Computed values

r2SCAN + T-matrix and Boltzmann transport predicts that Cr on Ga's site in ZnInGaO4 (R3m) (ordered model, charge +1, 2 unpaired electrons, no free-carrier scattering, 1e20 defects/cm³, 300 K, relaxation-time approximation) (remark: this method missed its lab check on dopants that give free carriers; the defect's scattering is probably a little low; leaves out scattering by the defect's spin or reorientation; the real, disordered material conducts heat much less well) has a mean free path below which phonons carry 50% of the heat of 170 nm.